Simulation summary

| Formula | System | Method | Remark | IAO-derived net atomic charge q(O) in the ground state [e] |
|---|---|---|---|---|
| nitrogen-containing SiO$_{2}$ on the ±(0001) surfaces of 4H-SiC | O atom (bonded to 2 Si at 1.61 to 1.63 Å with an angle of 171°; 2.7 Å from the defect's centre; 1.4 Å into the amorphous SiO2 from the interface at the C face (000-1) of 4H-SiC) at a C dangling bond (backed by three Si) with added F (charge 0; 0.2 Å into the 4H-SiC from the interface at the C face (000-1) of 4H-SiC) in a stack | HSE | one small model of the interface | -0.91 |
| a-Al$_{2}$O$_{3}$/a-SiO$_{2}$ stack | O atom (bonded to 4 Al at 1.82 to 2.04 Å; 4.3 Å from the defect's centre; 5.4 Å into the amorphous Al2O3 from the interface) at an O vacancy (charge +2; 3.7 Å into the amorphous Al2O3 from the interface) in a stack | HSE | one small model of the interface; includes a wider rearrangement of the stack | -0.86 |
| HfO2/SiO2 on Si(110) | O atom (bonded to 1 Si at 1.64 Å and 2 Hf at 2.14 to 2.20 Å; 2.4 Å from the defect's centre; 0.6 Å into the amorphous SiO2 from the SiO2/HfO2 interface nearest the channel's upper face) at an O vacancy (charge 0; 1.5 Å into the amorphous HfO2 from the SiO2/HfO2 interface nearest the channel's upper face) in a stack | HSE | one small model of the interface | -0.84 |
| SiO$_{2}$/relaxed Si$_{0.25}$Ge$_{0.75}$(001) | O atom (bonded to 2 Si at 1.62 to 1.67 Å with an angle of 119°; 3.1 Å from the defect's centre; 0.4 Å into the amorphous SiO2 from the interface) at a Ge dangling bond (backed by two Si and one Ge) (charge 0; spin moment 1 μB; 1.4 Å into the Si0.25Ge0.75 from the interface) in a stack | HSE | one small model of the interface; the alloy is an ordered stand-in | -0.90 |
| Al$_{2}$O$_{3}$-covered Si(001) | O atom (bonded to 3 Al at 1.79 to 1.94 Å; 6.4 Å from the defect's centre; 2.8 Å into the amorphous Al2O3 from the interface) at an O vacancy with added 2 H (charge 0; 0.2 Å into the Si from the interface) in a stack | HSE | one small model of the interface; includes a wider rearrangement of the stack | -0.89 |
| a-HfO$_{2}$/a-In$_{2}$O$_{3}$ stack | O atom (bonded to 3 In at 2.02 to 2.05 Å; 3.1 Å from the defect's centre; 3.0 Å into the amorphous In2O3 from the interface) at an In vacancy with added 3 H (charge +2; 3.5 Å into the amorphous In2O3 from the interface) in a stack | HSE | one small model of the interface; includes a wider rearrangement of the stack | -0.84 |
| Al$_{2}$O$_{3}$/Al$_{0.25}$Ga$_{0.75}$N(0001) | O atom (bonded to 3 Al at 1.76 to 2.04 Å; 2.1 Å from the defect's centre; 3.1 Å into the amorphous Al2O3 from the interface at the Ga face (0001) of Al0.25Ga0.75N) at an O vacancy (charge +2; 3.6 Å into the amorphous Al2O3 from the interface at the Ga face (0001) of Al0.25Ga0.75N) in a stack | HSE | one small model of the interface; the glass has partly ordered; includes a wider rearrangement of the stack | -0.89 |